DFT results

Compound; Symmetry; System; Functional; Remark; Result
Ca17CuMo5ReO36; #1; -; r2SCAN meta-GGA; -; "density 3.99 g/cm³; energy above competing phases 17 meV/atom"
RaCu2ThS4; #12; (11-2) surface plane; r2SCAN meta-GGA; -; surface energy 0.46 J/m²
Tc3Ge2As; Pnma; -; r²SCAN+rVV10; -; energy of formation -0.16 eV per atom
Se2S7; #144; -; r²SCAN+rVV10; -; "shear modulus 4 GPa; Young's modulus 10 GPa"
BaSiTeO6; #149; (11-22) surface plane; r²SCAN+rVV10; about 0.5 eV more on a face of like energy; "semilocal ionisation energy 7.13 eV; semilocal electron affinity 2.93 eV"
LiMgSb; #131; -; r²SCAN+rVV10; -; net moment 0.00 μB per atom
AlTa4Se9; #156; -; r²SCAN+D4; -; energy of formation -0.76 eV per atom
Cu6SnO8; #225; -; r²SCAN+U+rVV10; -; energy of formation -0.98 eV per atom